First-principles data

Measurements on bulk W (β, Pm-3n) find a band gap of 0 eV (a metal, no gap). Calculations on the A15 tungsten(311) surface (4.4 Å slab) with HSE yield a calculated VBM–CBM gap of 0.0 eV.
Measurements on bulk PtAl2 (Fm-3m) find a band gap of 0 eV (a metal, no gap). With r²SCAN+SOC, we obtain for the fluorite-type platinum dialuminide(311) surface (7.1 Å slab) a calculated VBM–CBM gap of 0.0 eV.
With r²SCAN+SOC, we obtain for the HfSc₂Ge₂(100) surface in P4/mbm (7.1 Å slab) a calculated VBM–CBM gap of 0.0 eV.
With GGA-PBEsol, we obtain for a (10-10) film of SnIn₂Rh₂ (slab thickness of about 8 Å, indexed in the ordered cell, In atoms nearest the surface replaced with Pb) a calculated VBM–CBM gap of 0.0 eV.
With HSE, we obtain for a (10-11) film of Cr₆Ta₇ (around 8 angstroms thick, outermost chromium swapped out for tungsten) a calculated VBM–CBM gap of 0.0 eV.
With HISS, we obtain for the (001) surface of MnPt6Ni5 in P2/m (6.5 Å film) a calculated VBM–CBM gap of 0.0 eV.
Calculations on the Pt₃Rb₂S₄(110) surface in Fmmm (11.0 Å slab) with r²SCAN+rVV10 yield a calculated VBM–CBM gap of 0.0 eV.
Calculations on the (10-10) surface of Mg3Sc3Pd2Au in P-62m (6.2 Å film) with GGA-PBEsol yield a calculated VBM–CBM gap of 0.0 eV.